Task: estimate the DFT (r2SCAN) result for triclinic Cu$_{4}$Zn$_{2}$Sn$_{2}$Se$_{7}$S [P1].
Answer: maximum phonon frequency at Γ (simulation cell) 307.3 cm^-1 and excess enthalpy over a mechanical mixture of Pmn21 Cu$_{2}$ZnSnS$_{4}$ and Pmn21 Cu$_{2}$ZnSnSe$_{4}$ 2.909 meV per atom

Q: What does DFT (r2SCAN) give for orthorhombic Bi$_{2}$O$_{2}$S [Pnnm] (pressure: 8 GPa)?
A: The maximum phonon frequency at Γ (simulation cell) is 569.1 cm^-1.

Q: What does r2SCAN+D3(BJ) give for orthorhombic CsK$_{2}$LiCl$_{4}$ [Cmmm]?
A: The maximum phonon frequency at Γ (simulation cell) is 218.3 cm^-1.

Task: estimate the PET-OMat-S (machine-learned potential) result for tetragonal SrRu$_{2}$GaAs [I4mm].
Answer: maximum phonon frequency at Γ (simulation cell) 271.7 cm^-1

Q: What does PET-OMAD-S+D3(BJ) (machine-learned potential) give for rhombohedral ScCl$_{3}$ [R$\bar{3}$]?
A: The maximum phonon frequency at Γ (simulation cell) is 357.0 cm^-1.

Task: estimate the PET-MAD-S 1.6 (machine-learned potential) result for tetragonal Sr$_{3}$MgAg$_{2}$ [P4/mmm].
Answer: maximum phonon frequency at Γ (simulation cell) 167.8 cm^-1

Q: What does MACE-MPA-0+D3(BJ) (machine-learned potential) give for monoclinic TeOS [P2$_{1}$/m] (remark: doubtful: it relaxed to a cell whose proportions differ from the given one's by over 8%)?
A: The maximum phonon frequency at Γ (simulation cell) is 532.8 cm^-1.

Task: estimate the r2SCAN+D3(BJ) result for hexagonal ZrS$_{2}$ [P6$_{3}$mc].
Answer: maximum phonon frequency at Γ (simulation cell) 354.2 cm^-1

Q: What does hybrid DFT (HSE06) give for tetragonal BaSrPb$_{2}$O$_{6}$ [I$\bar{4}$2m]?
A: The maximum phonon frequency at Γ (simulation cell) is 663.1 cm^-1.

Task: estimate the DFT (PBEsol) result for triclinic Cs$_{2}$ZnPo$_{2}$ [P$\bar{1}$].
Answer: maximum phonon frequency at Γ (simulation cell) 276.4 cm^-1

Task: estimate the DFT (PBEsol) result for monoclinic Rb$_{3}$TlIn$_{4}$Se$_{4}$ [Cm].
Answer: maximum phonon frequency at Γ (simulation cell) 181.3 cm^-1

Q: What does DFT (r2SCAN) give for tetragonal perovskite SrZrO$_{3}$?
A: The maximum phonon frequency at Γ (simulation cell) is 807.7 cm^-1.

Task: estimate the DFT (PBEsol) result for tetragonal WS$_{3}$ [P4/nmm].
Answer: maximum phonon frequency at Γ (simulation cell) 536.6 cm^-1

Q: What does PET-MAD-S 1.6 (machine-learned potential) give for monoclinic BaHfP$_{2}$ [C2/m]?
A: The maximum phonon frequency at Γ (simulation cell) is 329.1 cm^-1.

Task: estimate the rVV10 result for monoclinic ZrPtS$_{2}$Se$_{2}$ [Pm].
Answer: maximum phonon frequency at Γ (simulation cell) 320.8 cm^-1

Q: What does PET-OMat-S (machine-learned potential) give for tetragonal ZrIr$_{2}$Fe [P4/mmm]?
A: The maximum phonon frequency at Γ (simulation cell) is 237.9 cm^-1.

Q: What does PET-OMat-S (machine-learned potential) give for monoclinic Hf$_{7}$ZrAl$_{4}$ [Cm]?
A: The maximum phonon frequency at Γ (simulation cell) is 298.9 cm^-1 and the excess enthalpy over a mechanical mixture of P$\bar{6}$2m Zr$_{2}$Al and P$\bar{6}$2m Hf$_{2}$Al is 3.095 meV per atom.

Task: estimate the r2SCAN+D3(BJ) result for In2Br5Cl [P1].
Answer: maximum phonon frequency at Γ (simulation cell) 249.4 cm^-1 and excess enthalpy over a mechanical mixture of C2/m InCl$_{3}$ and C2/m InBr$_{3}$ 1.534 meV per atom

Q: What does HSE06+D3 give for monoclinic Ir$_{2}$SeSF$_{2}$ [Pm]?
A: The maximum phonon frequency at Γ (simulation cell) is 449.9 cm^-1 and the excess enthalpy over a mechanical mixture of R3m IrSF and R3m IrSeF is -0.025 meV per atom.

Q: What does rev-vdW-DF2 give for 1T-HfS2 [P-3m1]?
A: The maximum phonon frequency at Γ (simulation cell) is 328.3 cm^-1.

Task: estimate the r2SCAN+D3(BJ) result for monoclinic IrRh$_{2}$P$_{3}$I$_{5}$Cl [Cm].
Answer: maximum phonon frequency at Γ (simulation cell) 476.1 cm^-1 and excess enthalpy over a mechanical mixture of P31m Rh$_{3}$P$_{3}$I$_{5}$Cl and P31m Ir$_{3}$P$_{3}$I$_{5}$Cl -2.260 meV per atom

Task: estimate the DFT (PBEsol) result for tetragonal SiGeC$_{2}$ [P$\bar{4}$m2].
Answer: maximum phonon frequency at Γ (simulation cell) 790.8 cm^-1 and excess enthalpy over a mechanical mixture of F$\bar{4}$3m SiC and F$\bar{4}$3m GeC 6.702 meV per atom

Q: What does hybrid DFT (HSE06) give for hexagonal SrCo$_{3}$Al$_{2}$ [P6/mmm] (remark: doubtful)?
A: The maximum phonon frequency at Γ (simulation cell) is 355.3 cm^-1.

Q: What does PET-MAD-S 1.6 (machine-learned potential) give for rhombohedral RbIrS$_{2}$ [R3m]?
A: The maximum phonon frequency at Γ (simulation cell) is 339.0 cm^-1.